Simulation summary

At the r2SCAN ΔSCF on r2SCAN+rVV10 geometries level, an O atom (bonded to O, and to Ga and In of the surface) of intact adsorbed O2 on bare, unpassivated (110) In0.5Ga0.5As (adsorbate coverage of 0.69 per nm²) (remark: not checked against measurements; the alloy is an ordered stand-in; a bond of the surface opens; less sure, as electrons probably drifted into a level that the hole pulls down) shows a XPS chemical shift of O 1s vs. O bonded to 2 H in H2O(g) of -3.66 eV and a final-state term of ΔBE(O 1s) vs. gas-phase H2O (reference O bonded to 2 H) of -5.37 eV.

According to DFT (r2SCAN), interstitial Ni in amorphous SrTiO3 (charge state q = 0, arithmetic mean over cells) (remark: a learned potential made the glass) has a Bader charge of Ni in the initial-state minimum before the hop of 0.20 e, a N↑ − N↓ in the initial state of migration of 0.0 μB, a first-neighbor distance of Ni at the starting point of the migration path of 1.80 Å and a network deformation energy of the glass in the initial configuration of the diffusion hop of 0.60 eV.

According to DD-r2SCAN, Ag on Zn's site next to Si on Zn's site in wurtzite ZnO in P63mc (in its lowest form at each charge) (remark: not checked against measurements) has a min eig(Pij), elastic dipole tensor, q = +1, EF − E_VBM = 0 (positive for expansion) of 4.2 eV, an intermediate principal value of the elastic dipole tensor (positive = expansive) for charge state +1, Fermi level at the VBM of 4.7 eV and a P_max(q = +1, EF = E_VBM), largest eigenvalue of the elastic dipole tensor (positive = expansion) of 7.4 eV.

At the DD-PBE0 on HSE06 geometries level, B on Si's site next to vanadium (V, which isn't a vacancy) on Si's site in 4H-SiC in P63mc (4H polytype, charge -1, spin 1/2, on the hexagonal site of Si and the quasi-cubic site of Si, about C1 symmetry, nucleus: C with 3 Si at 1.87 to 1.88 Å and 1 V at 2.02 Å, 2.02 Å from the atom with the most spin) shows a ¹³C Fermi contact term a of -17.8 MHz, a dipolar part of the ¹³C hyperfine interaction, (A∥ − A_iso)/2 of 0.80 MHz and an integrated spin magnetization in the atom's Voronoi volume of -0.006 electrons.

According to HSE06 on r2SCAN+rVV10 geometries, polar orthorhombic (Pca21) HfO2 with Ti on 12.5% of the cation sites (biaxially strained (-2%) (111) film, single Hf28Ti4O64 SQS, coherent polarization reversal, O-crossing path through Pbcm (cation planes traversed)) has a calculated bandgap (at the transition state) of 4.73 eV.

According to ωB97X-D3(BJ), gaseous CoCp(C2Me2)(CO)⁻ (doublet, rearranged, anion of: (2-butyne)(carbonyl)(cyclopentadienyl)cobalt) has a net atomic charge of cobalt in the Hirshfeld scheme of 0.07 e and an integrated spin density on the Co atom (Hirshfeld partitioning) of 0.99.

According to hybrid DFT (HSE06), an interstitial O2 molecule in amorphous Ga-Zn oxide (Ga:Zn = 5:1) (at a site beside a void where it rests at charge 0 as a triplet O2 molecule, with O bonded to no metal, and O bonded to no metal) (remark: a learned potential made the glass; not checked against measurements, and a related check on crystals missed; one site in one model) has a trap depth Ec − Et (-2/0) of 1.04 eV and a trap depth Ec − Et (-1/0) of 1.22 eV.

According to LAK ΔSCF on r2SCAN geometries, an O atom (of a hydroxyl; neighbours Ga at 1.96 Å (which has 5 O), In at 2.17 Å (6 O), In at 2.64 Å (7 O); H at 1.000 Å; 1.0 Å from the defect) at an O vacancy holding two H (charge +2; as one H on metal and a hydroxyl; the missing O was bonded to 1 In and 2 Ga; nearest metals Ga at 1.9 Å, In at 2.2 Å, Ga at 2.5 Å, Ga at 2.8 Å and Ga at 3.6 Å) in amorphous In-Ga oxide (In:Ga = 1:2) (remark: a learned potential made the glass; without the cell's charged background, about 0.2 eV higher per unit of positive charge) has an oxygen 1s core-level binding energy minus its mean value in the film without defects of 1.01 eV.

According to ωB97X-D3(BJ), the product complex of the gas-phase ligand exchange Ta((CH3)3CN)(N(CH3)2)3 + SiH2Cl2 → Ta((CH3)3CN)(N(CH3)2)2Cl + SiH2ClN(CH3)2 (singlet state) has an entropy relative to the separated reactants at 298 K and 1 bar of -220.6 J/(mol K), a N–Si distance for the extra bond between the two reactants of 2.00 Å, a Mayer bond order (MBO) of the additional N–Si bond linking the reactants of 0.55 and a net charge of the first reactant fragment from Hirshfeld population analysis of 0.36 e.

At the optB86b-vdW level, the AbA–BcB stacking of bilayer MoSSe with its Se-Mo-S sheets in Se-to-Se contact (biaxially strained by -2%, stacking written from the bottom layer up, anion sites capitalized) (remark: not checked against measurements; sensitive to the choice of valence shells) shows a vertical distance between the nearest atomic planes of adjacent layers of 3.263 Å.

At the ωB97M-V/SMD//B3LYP-D4 level, Si nitride Si-N scission by HF (SiF3-N(SiH3)2 cluster, aqueous phase) (1 M etchant, 6 more waters treated explicitly, associative channel) (remark: this method missed its lab check; ωB97M-V's Si-N barriers are far below those from measured etch rates) shows a ΔG‡ at 25 °C (maximum rise in G from the reactants or any prior minimum) of 31.5 kJ/mol and a common logarithm of the transition-state theory (TST) rate per bond per second in 1 molar etchant at 25 °C of 7.3.

At the DFT (r2SCAN) level, Sn solute at the Σ11 (113)/[1-10] symmetrical tilt grain boundary of bcc Mo (area per solute atom of 0.99 nm²) (remark: not checked against measurements) shows a FS segregation energy with the solute staying at the site exposed by cleavage, substitutional site in bulk Mo as zero (negative = bound) of -2.45 eV.

According to r2SCAN + transition-state theory with a kT/h prefactor, V_O near the orthorhombic Hf0.5Zr0.5O2(100)/amorphous SiO2 interface (1.8 Å into the amorphous SiO2 from interface 1, total charge 0, reaction: Si-Si + HF → Si-F + H-Si) (remark: one path at one site in one model; an end point may not be fully relaxed; may include a change elsewhere in the stack; the path dips below its end; the products have a lower arrangement; not checked against measurements) has a zero-point-corrected log10 of the reverse reaction rate in s⁻¹ at 125 °C of -7.6 and a zero-point-corrected log10 of the reverse reaction rate in s⁻¹ at 400 °C of 1.0.

At the HISS level, an H interstitial defect near the HfO2–GaAs(110) interface (0.2 Å into the GaAs from interface 2, the lower (110) face of GaAs against HfO2, bonded to 1 O at charge +1, bonded to 2 Hf at charge -1, Fermi level at the VBM of GaAs, against H2 molecules) (remark: one site in one model; not checked against measurements) shows a defect formation energy in charge state +1 of -0.14 eV and a defect formation energy in charge state 0 of 1.57 eV.

According to r2SCAN+rVV10 on r2SCAN geometries, interstitial La in amorphous SnO2 (charge state q = +3, arithmetic mean over cells) (remark: not checked against measurements; a learned potential made the glass) has a migration barrier over 10 Å from the lowest-energy site of 4.99 eV.

According to r2SCAN+rVV10, hexagonal La2O3(0001), originally bare, after O-to-Br substitution of 5.8 O per nm² at 2 Br per replaced O (1.20 nm² surface cell) (remark: a rebuilt layer, which a real surface needn't reach; from a provisional projection) has an initial-state average ICOHP of the back bonds to O left unbroken, for surface La that gains 1 added Br neighbors of -3.25 eV and a ⟨ICOHP⟩ of intact La–O backbonds, after modification, surface La with 1 added Br of -3.05 eV.